Computed values

We ran r²SCAN on Li2SrGeSe4 (I-42m) (at 1 GPa) and found that its directionally averaged hole effective mass (harmonic mean) is 0.638 m₀ and its median ħω of optical transitions is 5.950 eV.